LAK predicts that TaSiAs (P4/nmm, #129) (at the r2SCAN equilibrium geometry) has a mean Fermi velocity v_F of 4.92 ×10⁵ m/s.
HSE06 ΔSCF on r2SCAN+rVV10 geometries predicts that a Cl atom (bonded to Ta, and to Zn of the surface) of intact adsorbed TaCl5 on bare amorphous InGaZnO4 (coverage 0.86 per nm²) (remark: its lab check passed, but had no case like this; one small patch, and a learned potential made the glass; partly dissociated, with a bond stretched by over 18%; a bond of the surface opens) has a Cl 2p3/2 binding energy (referenced to the vacuum level of the adsorbate-free surface, calibrated to one measured line) of 205.08 eV.
r2SCAN meta-GGA gives one B atom captured by the Ni monovacancy in NiSi (Pnma, #62) (B coordinated by 4 Si and 1 Ni) a Bader charge on B of -1.74 e and a boron atomic volume V from Bader partitioning of 13.2 Å³.
optB88-vdW//rev-vdW-DF2 predicts that the elementary step MoBr2* + * → MoBr* + Br* on Mo(110) (remark: this method puts whole depositions too far uphill) has a Δ_rE for separately adsorbed species of -0.06 eV.
r2SCAN on r2SCAN+rVV10 geometries gives a C atom (bonded to 2 C and O) of intact adsorbed hexafluoroacetylacetone (enol) on bare Si(100), with buckled dimers (p(2×2)) (coverage 0.85 per nm²) a Bader charge on C in the ground state of 0.71 e.
ωB97M-V//r2SCAN+rVV10 gives HCl on a GaN(10-10) slab terminated by one NH2 per top Ga atom and one H per top N atom (coverage 1.01 per nm², reacted: split into Cl (unbound) and H (on N), 1 Cl-H bond opened) (remark: not checked against measurements; other products may be lower) an adsorption energy of the reacted state relative to the gas-phase molecule (negative if exothermic) of -1.54 eV.
r2SCAN+rVV10 predicts that single Al atom on freestanding monolayer 1H-WS2 with an O_S substitutional defect in the upper face (remark: this method missed its lab check) has an E_ads at the most favorable site, referenced to the isolated atom, positive for binding of 1.74 eV, an energy of the transition state for crossing the sheet, with the free atom as zero of 3.03 eV, a most favourable site energy per Al atom relative to bulk Al of 2.00 eV, an energy relative to bulk Al at the transition state for passing through of 6.76 eV, an energy at the most stable site relative to an adatom on the pristine sheet of -0.65 eV and an energy relative to an adatom on the pristine sheet at the transition state for passing through of 4.11 eV.
optB88-vdW//rev-vdW-DF2 predicts that CH3CH2O adsorbed on the Rh(111) surface precovered with 6.0 × 10^14 Cl atoms/cm² (slab cell with a surface area of 1.01 nm²) (remark: the same calculation in rev-vdW-DF2 missed its lab check on clean surfaces) has a formation energy referenced to gas-phase CH4, H2O and H2 of 1.39 eV and a ΔE_ads relative to the clean surface (positive = weaker adsorption) of 0.29 eV.
HSE06 hybrid DFT gives As substituting for Si (As_Si) in β-Si3N4 (charge -2, spin 1/2, about C1 symmetry, nucleus: As with 2 N at 1.88 to 1.91 Å, part of the defect and with the most spin) (remark: this charge is never the stable one; the isotropic part lacks core polarization; in a test radical the isotropic part was over 25% off the all-electron value) an isotropic hyperfine coupling to arsenic-75 of 126 MHz and an axial hyperfine interaction parameter b for ⁷⁵As (where A∥ = a + 2b) of 248 MHz.
rev-vdW-DF2 predicts that Zn(hfac) adsorbed on Ru(0001) (hfac: hexafluoroacetylacetonate) (remark: this method missed its lab check; some starts fell apart, so it may be short-lived) has a formation energy relative to Zn(s), H2O(g), CH4(g), HF(g) and H2(g) of 7.22 eV.
r2SCAN meta-GGA predicts that a C–Cu defect pair (C_Si–Cu_i) in alpha-quartz SiO2 (P3221, #154) (charge +1, C2 symmetry, atom: the defect's C, with 4 O as neighbours) (remark: the structure may be metastable in r2SCAN) has an Einstein wavenumber ν̃_E in the stiffest direction with the remaining atoms held fixed of 1033 cm⁻¹, a single-atom vibrational frequency along the axis of intermediate stiffness with all other atoms frozen of 931 cm⁻¹ and a lowest principal Einstein frequency of the atom with the rest of the lattice held fixed of 836 cm⁻¹.
transition-state theory on HSE06-D3(BJ)//r2SCAN+rVV10 predicts that the reaction Si2H6(g) → Si2H5* + H* (dissociative adsorption) at two bonded surface atoms (bare Ge and bare Ge) on H-terminated Si(110) except at the reaction site (in-plane supercell area 1.25 nm²) (remark: r2SCAN+rVV10 missed its lab check on barriers) has a log₁₀ of the rate of crossing the barrier from the gas, per free site, in s⁻¹, at p = 1 Torr and T = 400 °C of 0.7, a log₁₀ of the rate of crossing the barrier from the gas, per free site, in s⁻¹, at p = 1 Torr and T = 600 °C of 1.0, a log₁₀ of the rate of crossing the barrier from the gas, per free site, in s⁻¹, at p = 1 Torr and T = 800 °C of 1.3, a log₁₀ of the rate of crossing the barrier from the gas, per free site, in s⁻¹, at p = 1 Torr and T = 1000 °C of 1.4, a log₁₀ of the first-order rate constant for reaction from the adsorbed state, in s⁻¹, at 400 °C of 7.2 and a log₁₀ of the first-order rate constant for reaction from the adsorbed state, in s⁻¹, at 600 °C of 8.2.
ωB97M-V//ωB97X-D3(BJ) gives gaseous IrHF3 (name: trifluorohydridoiridium) (remark: not checked against measurements) an adiabatic ionisation potential (AIP) of 10.25 eV, a vertical electron affinity EA_v of 2.49 eV, an electron affinity (adiabatic) of 3.78 eV and an anion vertical electron detachment energy (VEDE) of 4.46 eV.
LDA on rescaled PBEsol geometries gives the close-packed B-type step (triangular microfacet) on the (111) surface of CoSi2 (fluorite structure, unreconstructed, full Si-Co-Si trilayer termination, single-layer step on vicinal (553), terrace width 14.1 Å, second most stable edge in PBEsol at midpoint chemical potentials, lowest-coordinated edge atom 4-fold Si, 1 excess Si per period relative to bulk and terraces) (remark: the same calculation in r2SCAN+rVV10 missed its lab check) an E_step per period (μ halfway between the pure-element limits) of 1262 meV, a step formation energy β per unit length (chemical potentials halfway between the elemental limits) of 337.5 meV/Å, a cobalt-rich step-edge formation energy per repeat (μ_Co at its pure-element value) of 1723 meV and a silicon-rich step-edge formation energy per repeat (μ_Si at its pure-element value) of 800 meV.
LC-ωPBE-D3(BJ)/SMD//B3LYP-D4 gives Zn–O bond scission in Zn(OH)(H2O)2–OSn(OH)3 by the OH⁻ ion in water (cluster model of In-, Ga-, Zn- or Sn-based oxides like IGZO or ITO) (3 extra explicit H2O, [etchant] = 1 M, hydrolysis pathway) (remark: this method missed its lab check; the change with temperature is unreliable; the metal has fewer neighbors than in many solids, so may react far more easily than its film; the metal may hold too few waters; ωB97M-V's barriers on metals are below measured ones; forms with a further bridge, which can be much lower, were left out) a log10 of the per-bond transition state theory rate in s⁻¹ at 80 °C in 1 M etchant of 3.3.
scalar-relativistic LDA predicts that an isolated neutral C–Mo atom pair (lowest-lying state found, measured from the free-atom dissociation limit) (remark: not checked against measurements) has an energy relative to the separated atoms at R = 0.9 Å of 55.71 eV, an energy relative to the separated atoms at R = 1 Å of 28.70 eV, an energy relative to the separated atoms at R = 1.1 Å of 13.03 eV, an energy relative to the separated atoms at R = 1.2 Å of 3.888 eV, an energy relative to the separated atoms at R = 1.3 Å of -1.433 eV and an energy relative to the separated atoms at R = 1.4 Å of -4.435 eV.
HISS gives amorphous indium gallium zinc oxide (In:Ga:Zn = 4:1:1 in atomic ratio) with interstitial oxygen (at a site where it rests at charge 0 as a peroxide ion, with O bonded to In at 2.32 Å, In at 2.35 Å, Zn at 2.49 Å, and O bonded to In at 2.24 Å, In at 2.27 Å, In at 2.62 Å, Fermi level at the conduction band minimum, against ½O2) (remark: a learned potential made the glass; not checked against measurements, and a related check on crystals missed; a single hole may be bound too weakly; one site in one model; includes a lasting rearrangement of the glass) an energy of formation for charge state -1 of -0.08 eV.
scalar-relativistic CCSD(T) gives an isolated neutral V–Se atom pair (lowest electronic state found, unrestricted calculation) (remark: less sure, as one determinant describes the pair poorly; unlike r2SCAN's) a N↑ − N↓ at 1.2 Å separation of 3.
harmonic transition-state theory on optB88-vdW//rev-vdW-DF2 gives the reaction RuH2(PF3)* → RuH(PF3)* + H* on Ru/Si-terminated CsCl-type RuSi(110) (remark: the same calculation in rev-vdW-DF2 missed its lab check on barriers) a log10 of the rate constant of the forward reaction in s⁻¹ at 200 °C of 8.0, a log10 of the rate constant of the forward reaction in s⁻¹ at 300 °C of 8.9, a log10 of the rate constant of the forward reaction in s⁻¹ at 400 °C of 9.5 and a log10(k_rev/s⁻¹) at 300 °C, per site at unit coverages of 10.1.
detailed balance with unit sticking on r2SCAN+rVV10//rev-vdW-DF2 predicts that SiHCl3* on tetragonal MoSi2(110) (Mo/Si termination) (remark: the same calculation in rev-vdW-DF2 missed its lab check on binding energies) has a log10 of the rate constant for desorption in s⁻¹ at 200 °C of -2.5, a log10 of the rate constant for desorption in s⁻¹ at 300 °C of 0.8 and a log10 of the rate constant for desorption in s⁻¹ at 400 °C of 3.1.
transition-state theory on optB88-vdW//r2SCAN+rVV10 gives the reaction O-H* + GaMe3 → O-GaMe2* + CH4 (GaMe3 = trimethylgallium) at a full inhibitor layer of (dimethylamino)trimethylsilane (bound by SiMe3(NMe2) + H* → SiC3H9* + C2H7N; 2.7 per nm²), less one molecule per cell, on amorphous Al2O3 with 7.2 OH per nm² (1.11 nm² cell, gas at 10 Pa) (remark: not checked against measurements; one patch of a glass that a learned potential made; the slab has a lower form; with estimated vibrations) a log₁₀ of the net reaction rate per surface site (s⁻¹) at 150 °C, side reactions ignored of 4.4, a log₁₀ of the net reaction rate per surface site (s⁻¹) at 250 °C, side reactions ignored of 4.3 and a log₁₀ of the net reaction rate per surface site (s⁻¹) at 350 °C, side reactions ignored of 4.2.
ωB97M-V//PBE0-D3(BJ) gives the gas-phase reaction MgMe2 → MgMe + Me (remark: not checked against measurements) an enthalpy of bond dissociation at 298 K of 275.3 kJ mol⁻¹, a reaction Gibbs free energy at 298 K and 1 bar of 235 kJ mol⁻¹, a reaction Gibbs free energy at 500 K and 1 bar of 207 kJ mol⁻¹ and a reaction Gibbs free energy at 700 K and 1 bar of 178 kJ mol⁻¹.
ωB97X-D3(BJ) gives the gas-phase reaction HF + Si(OSiH3)3 → H + SiF(OSiH3)3 (second reactant: a molecular model of an E′ centre, which is a threefold Si with an unpaired electron; surface modeled: silica) a change in entropy from reactants to products at 298 K and 1 bar of -64.8 J/(mol K) and a ΔZPE_rxn of -12.4 kJ mol⁻¹.
HSE06 hybrid DFT gives an O vacancy with added 2 F near the interface of SiO2 on the polar faces of GaN (depth 0.7 Å in a-SiO2 from interface 1 with the Ga face (0001) of GaN) (remark: one site in one model; not checked against measurements) a passivation energy referenced to molecular F2 (negative = exothermic, E_F at mid-gap of GaN) of -8.85 eV and a passivation reaction energy (negative if exothermic) from 2 HF, releasing H2 (Fermi level at mid-gap of GaN) of -3.04 eV.
r2SCAN+rVV10 gives the reaction Ru(tmm)(CO)3 → Ru(tmm)(CO)2* + CO* (Ru(tmm)(CO)3 = tricarbonyl(trimethylenemethane)ruthenium) at a full inhibitor layer of benzenethiol (bound by PhSH → C6H5S* + ½ H2; 5.4 per nm²), less one molecule per cell, on clean Cu(111) (in-plane cell area 1.48 nm²) (remark: the inhibitors move aside, over an unknown barrier) a Bader charge of the reacting Cu atom at the transition state of 0.13 e, a Bader charge of the reacting Ru atom at the transition state of 0.73 e and a Bader charge of the reacting C atom at the transition state of 0.69 e.
ωB97M-V/SMD//B3LYP-D4 with no outer waters predicts that the aqueous conversion of [Cd(C3H4N2)(OH)(H2O)4]⁺ (octahedral, singlet, ligand bound by 1 ring N, protonated at ring N) to [Cd(C3H4N2)(OH)(H2O)2]⁺ (tetrahedral, singlet, ligand bound by 1 ring N, protonated at ring N) (balanced by liquid water; ligand, in any protonation state: imidazole) (remark: not checked against measurements) has a standard ΔG at 25 °C of 0.9 kJ mol⁻¹.
rev-vdW-DF2 gives a 4-layer stack of BN in Ab Ca Ac Cb stacking (stacking listed bottom to top, anions in uppercase) (remark: not checked against measurements) an absolute VBM position (referenced to the vacuum above) of -5.922 eV and a CBM energy referenced to the top-surface vacuum level of -1.613 eV.
r2SCAN with HSE06 band edges gives C substituting for S (C_S) in zinc-blende CdS (remark: a charge may not be stable) an ε(-/2-) − E_v of 2.06 eV and an E_c − ε(-/2-) of 0.05 eV.
r2SCAN meta-GGA predicts that a Si–Sn defect pair (Si_Ge–Sn_Ge) in diamond-cubic Ge (at the measured lattice, charge 0, C3v symmetry, local vibrational mode: the highest of 2, 2-fold degenerate) has a vibrational frequency in the harmonic approximation of 389 cm⁻¹, a harmonic vibrational frequency (64-site supercell, single k-point) of 396 cm⁻¹ and a harmonic LVM frequency ω with ³⁰Si instead of ²⁸Si as the defect Si atom of 379 cm⁻¹.
rev-vdW-DF2 predicts that SiHN(CH3)2 adsorbed on the W(110) surface (remark: this method missed its lab check) has a formation energy with CH4(g), NH3(g), SiH4(g) and H2(g) as reference species of -0.78 eV.
PBEsol on r2SCAN geometries predicts that interstitial Na in amorphous Ta2N (inserted into the largest voids, then relaxed, average over sites) (remark: the same calculation in r2SCAN missed its lab check; a learned potential made the glass; the glass settled further at some sites; a lower path may be missing; single hops understate the barrier to diffusion) has an activation energy of the lowest-barrier elementary jump of 2.43 eV and an E_sol(TS) of the lowest-barrier hop, ref. bulk Na of 4.04 eV.
PBE0-D3(BJ)//ωB97X-D3(BJ) gives the dissociative attachment process e + SiCl3I → Cl⁻ + SiCl2I in the gas phase (remark: not checked against measurements) a reaction threshold energy from thermochemistry at 0 K of 0.90 eV.